Calculated properties

According to HSE06 on r²SCAN geometries, the recoil ejection of H from the surface of aminated monoclinic HfO2(001), with 3.8 bridging NH2 and 3.8 bridging OH per nm² (kick along the outward normal to the H atom, which has 1 H-O bond to the surface and lies 1.39 Å below the highest atom, 1.06 nm² cell at 0 K) (remark: not checked against measurements) has a neutral H removal energy at frozen geometry of 5.38 eV.